DFT results

| compound | symmetry | case | method | result | measured |
|---|---|---|---|---|---|
| α-quartz GeO2 | P3221 | - | PBE+D3(BJ) | computed max. energy gap near E_F 3.063 eV; computed E_LUMO − E_HOMO 3.063 eV | band gap = 6.6 eV (hexagonal, quartz type) |
| Li2MgSi | P-43m | As substituting for Si, 1 in 8 | PBEsol | substitution energy -0.79 eV | - |
| O8PbSn2Zr | Cmm2, #35 | - | PBEsol | V/N 12.8 A^3/atom | - |
| GeSi4Sn | P3m1, #156 | - | HSE06@PBE | computed minimum vertical band gap 0.928 eV | - |